Crystal	Symmetry	Functional	Result
N$_{6}$Pu$_{3}$UY$_{2}$	C2/m	r2SCAN meta-GGA	n-type DOS effective mass 4.5 m₀; effective density of states in the conduction band at room temperature 2.4e+20 cm⁻³; E(next same-spin CB) − E(lowest CB) 0.01 eV; hole eff. mass 12 m₀; DOS effective mass m*$_{DOS}$ (holes) 8.6 m₀; effective density of states in the valence band at room temperature 6.3e+20 cm⁻³
garnet-type Ge$_{3}$O$_{12}$Sc$_{2}$Sr$_{3}$	-	r2SCAN meta-GGA	n-type DOS effective mass 0.47 m₀; effective density of states in the conduction band at room temperature 8.2e+18 cm⁻³; energy separation to the next conduction band 1.04 eV; hole eff. mass 4.1 m₀; DOS effective mass m*$_{DOS}$ (holes) 6.0 m₀; effective density of states in the valence band at room temperature 3.7e+20 cm⁻³
BaAgZnF7	P21/c	r2SCAN meta-GGA	n-type DOS effective mass 14 m₀; effective density of states in the conduction band at room temperature 1.3e+21 cm⁻³; E(next same-spin CB) − E(lowest CB) 0.00 eV; hole eff. mass 16 m₀; DOS effective mass m*$_{DOS}$ (holes) 14 m₀; effective density of states in the valence band at room temperature 1.3e+21 cm⁻³
C$_{14}$H$_{14}$O$_{4}$	P2$_{1}$	r2SCAN+rVV10	n-type DOS effective mass 12 m₀; effective density of states in the conduction band at room temperature 1.1e+21 cm⁻³; energy separation to the next conduction band 0.00 eV; hole eff. mass 3.3 m₀; DOS effective mass m*$_{DOS}$ (holes) 4.5 m₀; effective density of states in the valence band at room temperature 2.4e+20 cm⁻³